Computed values

Cu2MgSiTeS3 (space group Cm), (111) surface
functional: r2SCAN meta-GGA
surface energy: 0.47 J/m2

AlO5Ti2 (101) (space group C2/m, #12)
functional: r2SCAN meta-GGA
surface energy: 0.83 J/m2

Cu2SSiTe3Zn (221) (space group Cm, #8)
functional: r2SCAN meta-GGA
surface energy: 0.38 J/m2

B2Co2Th (116) (space group I4/mmm, #139), no spin
functional: r2SCAN meta-GGA
surface energy: 2.23 J/m2

Al2Cu3Pd4 (114) (space group I4/mmm, #139)
functional: r2SCAN meta-GGA
surface energy: 1.69 J/m2

HoWC2 (space group Pnma), (001) surface
functional: r2SCAN meta-GGA
surface energy: 1.99 J/m2

C6N4 (space group P42/mnm), (10-2) surface
functional: r2SCAN meta-GGA
surface energy: 0.05 J/m2

tricalcium dinitride (111) (space group Ia-3, #206)
functional: r2SCAN+rVV10
surface energy: 0.89 J/m2

Ag3Au2Ba3 (001) (space group Cmcm, #63)
functional: r2SCAN meta-GGA
surface energy: 0.48 J/m2

CuHg2BS4 (space group I-4), (110) surface
functional: r2SCAN meta-GGA
surface energy: 0.34 J/m2

keutschite (AgAsCu2S4), (110) surface plane
functional: r2SCAN meta-GGA
remark: may be polar
surface energy: 0.38 J/m2

MoPd7 (114) (space group I4/mmm, #139)
functional: r2SCAN meta-GGA
surface energy: 1.65 J/m2

GaNi2S3 (33-1) (space group Cc, #9)
functional: r2SCAN meta-GGA
surface energy: 0.57 J/m2

HfZrO (space group P21/c), (302) surface
functional: r2SCAN meta-GGA
surface energy: 2.04 J/m2

In2IrMg (021) (space group Cmcm, #63)
functional: r2SCAN meta-GGA
surface energy: 0.99 J/m2

In2SSn (211) (space group I-42d, #122)
functional: r2SCAN+rVV10
surface energy: 0.60 J/m2